Simulation summary

HSE06+D3 run on DyPSe4 [P-1] finished: average lattice thermal conductivity without isotope scattering at 300 K from the Boltzmann transport equation using HSE06 = 1.67 W/mK
HSE06 hybrid DFT run on Cu2 Hg1 S4 Si1 [Pmn21], temperature: 300 finished: average lattice thermal conductivity without isotope scattering at 300 K from the Boltzmann transport equation using HSE06 = 1.82 W/mK, 4ph share of the total scattering rate of heat-carrying phonons at 300 K (HSE06 phonon BTE) = 23.3 %, cutoff MFP giving half of the total lattice thermal conductivity at 300 K by the BTE with the HSE06 hybrid functional = 122.2 nm
HSE06 hybrid DFT run on Hg2 Mg1 Te3 [Cc], temperature: 300 finished: average lattice thermal conductivity without isotope scattering at 300 K from the Boltzmann transport equation using HSE06 = 0.96 W/mK, 4ph share of the total scattering rate of heat-carrying phonons at 300 K (HSE06 phonon BTE) = 24.7 %, cutoff MFP giving half of the total lattice thermal conductivity at 300 K by the BTE with the HSE06 hybrid functional = 99.7 nm
HSE06 hybrid DFT run on Mg3Hg2Se5 [Imm2], temperature: 300 finished: average lattice thermal conductivity without isotope scattering at 300 K from the Boltzmann transport equation using HSE06 = 1.80 W/mK, 4ph share of the total scattering rate of heat-carrying phonons at 300 K (HSE06 phonon BTE) = 25.0 %, cutoff MFP giving half of the total lattice thermal conductivity at 300 K by the BTE with the HSE06 hybrid functional = 35.7 nm
HSE06+D3 run on Mg2In2S5 [P-3m1] finished: average lattice thermal conductivity without isotope scattering at 300 K from the Boltzmann transport equation using HSE06 = 6.84 W/mK
HSE06+D3 run on Sb1 Se2 [C2/m] finished: average lattice thermal conductivity without isotope scattering at 300 K from the Boltzmann transport equation using HSE06 = 1.36 W/mK
HSE06+D3 run on Al1 Se3 Si1 [P-31m] finished: average lattice thermal conductivity without isotope scattering at 300 K from the Boltzmann transport equation using HSE06 = 10.10 W/mK
HSE06+D3 run on α-divanadium pentoxide [Pmmn] finished: average lattice thermal conductivity without isotope scattering at 300 K from the Boltzmann transport equation using HSE06 = 6.54 W/mK